Calculated properties

formula; system; theory; remark; result
reaction Ru(dmbd)(CO)3* → Ru(CH3C(CH2)C(CH2)CH2)(CO)3* + H* on Ru(10-15); dmbd: 2,3-dimethylbutadiene; rev-vdW-DF2; "this method missed its lab check; it probably has a faster way to split"; "activation energy (Ea) relative to the adsorbed reactant state 0.42 eV; transition-state energy relative to the gas-phase reactant -4.43 eV"
dissociation of adsorbed CH3CH2OH into adsorbed CH3CHOH and H on CH2CHCH2-precovered Ir(111) (2.9 CH2CHCH2 per nm²); 1.03 nm² cell; rev-vdW-DF2; this method missed its lab check on clean surfaces' barriers; "activation energy (Ea) relative to the adsorbed reactant state 0.84 eV; reverse reaction barrier with respect to separately adsorbed products 1.08 eV"
dissociation of adsorbed CH3OH into adsorbed CH2OH and H on CO-precovered Mo(110) (7.1 CO per nm²); 1.12 nm² cell; optB88-vdW//rev-vdW-DF2; the same calculation in rev-vdW-DF2 missed its lab check on clean surfaces' barriers; "activation energy (Ea) relative to the adsorbed reactant state 0.89 eV; reverse reaction barrier with respect to separately adsorbed products 0.80 eV; change in transition-state energy from the clean surface, with both energies relative to the gas -0.32 eV"
reaction RhCp(CO)2* → Rh(CO)2* + (Cp)* on Rh(211) precovered with 11.2 H per nm²; 1.78 nm² cell; r2SCAN+rVV10//rev-vdW-DF2; "the same calculation in rev-vdW-DF2 missed its lab check on clean surfaces' barriers; an adsorbate's ring lies on the surface, and has nearly left its metal; only an estimate, as no saddle converged; the slab's lower magnetic state isn't used"; activation energy (Ea) relative to the adsorbed reactant state 0.76 eV
CoH(PF3)4* → CoH(PF3)3* + PF3* on Co/Si-terminated CoSi2(110); -; optB88-vdW//rev-vdW-DF2; the same calculation in rev-vdW-DF2 missed its lab check; "activation energy (Ea) relative to the adsorbed reactant state 1.38 eV; transition-state energy relative to the gas-phase reactant 0.63 eV"
the reaction Al(CH3)3* → Al(CH3)2* + CH3* on Al-terminated θ-CuAl2(001) precovered with 6.8 I per nm²; 1.46 nm² cell; optB88-vdW//rev-vdW-DF2; "the same calculation in rev-vdW-DF2 missed its lab check on clean surfaces' barriers; the surface itself rearranges; the layer rearranges into a higher form than its reference, and a lower one may exist; only an estimate, as no saddle converged"; "activation energy (Ea) relative to the adsorbed reactant state 0.72 eV; reverse reaction barrier with respect to separately adsorbed products 0.81 eV"
reaction H2* → 2 H* on Al-terminated RuAl(100) precovered with 20.5 H per nm²; 1.07 nm² cell; rev-vdW-DF2; this method missed its lab check on clean surfaces' barriers; "activation energy (Ea) relative to the adsorbed reactant state 1.28 eV; reverse reaction barrier with respect to separately adsorbed products 1.08 eV; transition-state energy relative to the gas-phase reactant 0.91 eV; change in transition-state energy from the clean surface, with both energies relative to the gas 0.10 eV"
reaction Si2Cl6* → 2 SiCl3* on Si-terminated tetragonal MoSi2(112) precovered with 16.9 Si per nm²; 1.24 nm² cell; rev-vdW-DF2; "this method missed its lab check on clean surfaces' barriers; the surface itself rearranges; the layer rearranges into a lower form than its reference; the layer has a lower arrangement that the search missed; counts from the reactant's rearranged layer; a lower path, on which other bonds change too, may exist; DFT didn't follow the whole path"; activation energy (Ea) relative to the adsorbed reactant state 0.75 eV